Simulation summary

| formula | space group | functional | remark | result |
|---|---|---|---|---|
| SrGa3(BO3)4 | R32 | hybrid DFT (HSE06) | - | sizes of the largest moments within atomic spheres (O) 0.11 μB |
| Hf2TaCo | P4/mmm | DFT (r2SCAN) | - | mean Bader basin volume (Hf) 15.3 Å³; mean Bader basin volume (Ta) 23.4 Å³; mean Bader basin volume (Co) 17.9 Å³ |
| BaAu2In | Pnma | DFT (r2SCAN) | - | interband ε2 (3 eV) 11; interband ε2 (5 eV) 5.3 |
| Hf2Pd3Cu4 | C2/m | DFT (r2SCAN) | - | states at Fermi level with spin-orbit coupling 0.29 per eV per atom |
| KLaO2 | R-3m | DFT (r2SCAN) | - | field gradient Vzz (K) -2.07 ×10²¹ V/m²; field gradient's asymmetry (K) 0.00; quadrupole coupling size (K) 3.01 MHz; highest NQR line (K) 1.51 MHz; field gradient Vzz (La) 18.4 ×10²¹ V/m²; field gradient's asymmetry (La) 0.00 |
| Ag3HfF8 | Pm-3m | DFT (r2SCAN) | - | formation energy -2.4 eV/atom |
| Cs2SnICl3 | I4mm | r2SCAN+rVV10 shifted to the HSE06 gap | - | theoretical onset above band gap 0.00 eV; onset of direct absorption at 10 per μm 3.06 eV; direct absorption at 589 nm 4.6 per μm; efficiency of an ideal solar cell 0.5 μm thick by direct absorption 21.6 % |
| CaAg2Au2 | I4/mmm | DFT (r2SCAN) | metallic, and in good metals electrons carry most of the heat | bulk over shear modulus 4.82; longitudinal sound speed 3.18 km/s; transverse sound speed 1.28 km/s; mean sound speed 1.45 km/s; Debye temperature 156 K; minimum lattice thermal conductivity 0.42 W/(m K) |
| Cu2(NO3)4·5H2O | C2/c | r2SCAN+rVV10 | - | elastic constant (C46) -0.6 GPa |
| In2AlCrTe6 | C2/c | r2SCAN+rVV10 | - | hole mass (along b) 0.41 m_e; hole mass (along a) 0.47 m_e; hole mass (normal to the ab plane) 4.5 m_e |
| FrNb(AsO4)2 | C2/m | DFT (r2SCAN) | - | mean Bader charge (Fr) 0.94 e; mean Bader charge (Nb) 2.99 e; mean Bader charge (As) 2.86 e; mean Bader charge (O) -1.21 e |
| AcPuN2I | P21/m | r2SCAN+rVV10 | - | volume 25 Å³/atom |